First-principles data

1. LuAu2Si2 (I4/mmm): DFT-r2SCAN ρ_calc 11.54 g/cm^3, energy above the lowest-energy combination of other phases 71 meV/atom, E_coh 4.56 eV per atom, electronic DOS g(E_F) 0.21 per eV per atom
2. rhombohedral KYSe2 (R-3m, #166): r2SCAN+rVV10 ρ_calc 4.16 g/cm^3, energy above the lowest-energy combination of other phases -205 meV/atom, E_coh 4.73 eV per atom
3. hexagonal PbVS2 (P6_3/mmc, #194): DFT-r2SCAN ρ_calc 6.47 g/cm^3, energy above the lowest-energy combination of other phases 113 meV/atom, E_coh 4.23 eV per atom, electronic DOS g(E_F) 0.35 per eV per atom
4. tetragonal ThPoO4 (P4/mmm, #123): DFT-r2SCAN ρ_calc 9.93 g/cm^3, energy above the lowest-energy combination of other phases 65 meV/atom, E_coh 5.82 eV per atom